Formula & Case & Functional & Force pulling the Mg back (at 46.64 fs) [eV/Å] & Force pulling the Mg back (at 56.58 fs) [eV/Å] \\
\hline
initially bare MgO(100), with O replaced by 2 F at 2.8 per nm² & recoil ejection of Mg from the surface, T = 0 K, cell area A = 1.41 nm², E$_{recoil}$ = 16.22 eV, outward and ⊥ surface, outermost Mg bound to 4 substrate F atoms, single trajectory & r²SCAN molecular dynamics & 1.63 & 1.24 \\